Simulation summary

r²SCAN gives the (110) YPdGe surface in No. 216 (9.1 Å film) (remark: doubtful: it includes the strain energy of another functional's geometry) a surface energy of 1.10 J/m².
LDA predicts that the neutral Si vacancy in Hf2Si in No. 140 (24-atom cell) has a mean outward shift of the defect site's first shell of neighbours of -0.006 Å and a largest shift of a host atom of 0.038 Å.
PBE+SOC gives a (110) film of Cs (about 8 Å thick, with Rb for the outermost Cs) a calculated band gap of 0.00 eV.
GGA-PBEsol gives the (0001) WMo2 surface in No. 164 (5.4 Å film) a surface energy of 3.49 J/m².